{"compound": "electron-induced cleavage of a free SnCl(NH₂) molecule into neutral SnCl, the NH₂⁺ fragment ion and 2 outgoing electrons", "method": "r2SCAN-D4//ωB97X-D3(BJ)", "remark": "not checked against measurements", "thermochemical threshold energy at 0 K [eV]": 14.23}
{"compound": "wurtzite AlN", "system": "substitutional Ca on the Al site, charge -1, no free-carrier scattering, 1e20 defects/cm³, 300 K, relaxation-time approximation", "method": "PBEsol (partly with r2SCAN force constants) + T-matrix and Boltzmann transport", "remark": "the same calculation in r2SCAN missed its lab check on dopants that give free carriers; the defect's scattering is probably a little low", "phonon frequency (below which 50% of the heat is carried) [THz]": 3.4, "phonon mean free path (below which 50% of the heat is carried) [nm]": 210}
{"compound": "HfCl⁺ + OH dissociation channel of isolated HfCl(OH)⁺", "method": "ωB97M-V//ωB97X-D3(BJ)", "remark": "not checked against measurements; spin-contaminated", "dissociation energy at 0 K [eV]": 5.57}
{"compound": "gas-phase dissociative ionization e⁻ + Me2SO → CH3S(O)CH2 + H⁺ + 2 e⁻", "system": "parent molecule: dimethyl sulfoxide", "method": "CCSD(T)//ωB97X-D3(BJ)", "remark": "not checked against measurements", "thermochemical threshold energy at 0 K [eV]": 17.92}
{"compound": "OH-terminated amorphous SiO₂ (4.1 OH nm⁻²)", "system": "reaction Ru(chd)(CO)3 → Ru(chd)(CO)2* + CO (Ru(chd)(CO)3 = tricarbonyl(1,3-cyclohexadiene)ruthenium), 1.45 nm² cell", "method": "ωB97M-V//r2SCAN+rVV10", "remark": "r2SCAN+rVV10 missed its lab check on barriers; a lower path may exist; one patch of a glass that a learned potential made; the slab has a lower form", "activation barrier (from the adsorbed state) [eV]": 1.55, "transition-state energy (relative to the separated reactants) [eV]": 0.59}
{"compound": "SiHCl₃ adsorbed on the W(110) surface", "method": "rev-vdW-DF2", "remark": "some starts fell apart, so it may be short-lived", "zero-point energy change on adsorption [eV]": 0, "net Bader charge on the adsorbate [e]": -0.11, "work function change on adsorption (one adsorbate per 1.14 nm²) [eV]": -1.05, "highest harmonic wavenumber of the adsorbate [cm-1]": 2212}
{"compound": "adsorbed AlH₂F on Al-terminated Al₃Ta(110)", "method": "detailed balance with unit sticking on optB88-vdW//rev-vdW-DF2", "remark": "the same calculation in rev-vdW-DF2 missed its lab check on binding energies", "log10 of the desorption rate constant in s⁻¹ (200 °C)": -3.3, "log10 of the desorption rate constant in s⁻¹ (300 °C)": 0.2, "log10 of the desorption rate constant in s⁻¹ (400 °C)": 2.7}
{"compound": "one Ir atom on free-standing monolayer 1T-HfS2 with one S vacancy in the upper face", "system": "where it lands from above", "method": "r2SCAN+rVV10", "Bader charge of Ir [e]": -0.85, "Hirshfeld moment of Ir [μB]": 0.80, "net spin moment [μB]": 1, "shortest Ir-Hf distance [Å]": 2.53}
{"compound": "electron attachment to an isolated Ru(O₂CH)₃ molecule with dissociation into neutral Ru(O₂CH)₂ and the O₂CH⁻ anion", "method": "r2SCAN-D4//ωB97X-D3(BJ)", "remark": "not checked against measurements", "thermochemical threshold energy at 0 K [eV]": 0.11}
{"compound": "V_O in a-InGaZnO₄ (cooling rate 3 K/ps)", "system": "168-atom sample no. 2, Fermi level at the conduction band minimum, against ½O2", "method": "HSE06", "remark": "a learned potential made the glass; not checked against measurements", "formation energy at the most stable site (charge +2) [eV]": 2.28, "formation energy at the most stable site (charge 0) [eV]": 2.79}
{"compound": "Lu₄Rh₇Ge₆", "space_group": "Im-3m, No. 229", "system": "r2SCAN structure", "method": "PBEsol + Boltzmann transport with a constant mean free path", "remark": "the same calculation in r2SCAN missed its lab check; the mean Hall coefficient's sign depends on the scattering that is assumed", "ordinary weak-field Hall coefficient at 295 K (negative if electron-like) [×10⁻¹⁰ m³/C]": 5.12}
{"compound": "regular Al-O bond near the interface of Al2O3 on cation-terminated In0.5Ga0.5As(001)", "system": "1.3 Å into the amorphous Al2O3 from interface 1, the upper cation-terminated (001) face of In0.5Ga0.5As against Al2O3, total charge 0, reaction: among the atoms of Al-O + H2, a step that breaks Ga-O, O-Al, O-Al and H-H and forms Ga-H, In-O and O-H", "method": "HISS", "remark": "one path at one site in one model; a more direct path may be much lower; not checked against measurements", "reverse barrier [eV]": 0.98}